DFT results

rev-vdW-DF2 run on reaction Ru(PhEt)* → Ru* + PhEt* on Ru(10-11), PhEt: ethylbenzene (remark: this method missed its lab check; close to its periodic image, so may depend on the cell's size; DFT didn't follow the whole path) finished: activation energy from the adsorbed reactant = 0.99 eV
r²SCAN-D4//ωB97X-D3(BJ) run on gaseous Ti(OiPr)⁺, triplet, cation of: isopropoxotitanium (remark: the singlet is spin-contaminated, so the true gap is probably about twice this) finished: singlet–triplet electronic energy gap (ES − ET) = 0.46 eV